First-principles data

orthorhombic LiSi2P3 in Cmc21 (donors: 10, acceptors: 10, bias: 0.3) was studied in HSE06 with spin-orbit coupling, where its calculated offset of the lowest direct gap above the band gap equals 0.22 eV and its electron density-of-states effective mass on the n side equals 1.19 m0.
Rb5CuO2S in P4/mmm (plane: (1 0 0), donors: 10, acceptors: 10, bias: 0.3, share: 20) was studied in HSE06's form (at 20% exact exchange) with spin-orbit coupling, where its calculated offset of the lowest direct gap above the band gap equals 0.02 eV and its electron density-of-states effective mass on the n side equals 0.68 m0.
hexagonal gallium telluride in P63/mmc (donors: 10, acceptors: 10, bias: 0.8) was studied in HSE06 with spin-orbit coupling, where its calculated offset of the lowest direct gap above the band gap equals 0.62 eV and its electron density-of-states effective mass on the n side equals 0.59 m0.